Calculated properties

A C atom (in a molecule with no bond to the surface; bonded to 2 H, N and C; one of 8 alike) of intact adsorbed Hf(NEt2)4 on β-Si3N4(0001) surface with 6.0 NH2 and 6.0 NH groups per nm² (surface concentration Γ = 0.67 nm⁻²) was studied in r2SCAN ΔSCF on r2SCAN+rVV10 geometries (remark: its lab check passed, but had no case like this), where its core-level C 1s binding energy (from the vacuum level of the adsorbate-free surface, calibrated to one measured line) equals 289.70 eV.
Within PBEsol ΔSCF on r2SCAN+rVV10 geometries, a C atom (bonded to 3 H and C) of intact adsorbed EtSH on F-terminated monoclinic HfO2(001) (7.6 bridging F/nm²) (surface concentration Γ = 0.95 nm⁻²) (remark: its lab check passed, but had no case like this; one of several forms of this termination; the surface is metastable, as it has a lower form) is found to have a core-level C 1s binding energy (from the vacuum level of the adsorbate-free surface, calibrated to one measured line) of 290.67 eV.
A C atom (in C6H6N; bonded to H and 2 C; one of 5 alike) of reacted aniline (split into C7H9N (with CH3 from the slab, with no bond to the surface) and H (on O)) on α-cristobalite SiO2(101) surface with 4.9 OCH3 groups per nm² (surface concentration Γ = 0.61 nm⁻²) was studied in HSE06 ΔSCF on r2SCAN+rVV10 geometries (remark: its lab check passed, but had no case like this; other products may be lower), where its core-level C 1s binding energy (from the vacuum level of the adsorbate-free surface, calibrated to one measured line) equals 289.14 eV.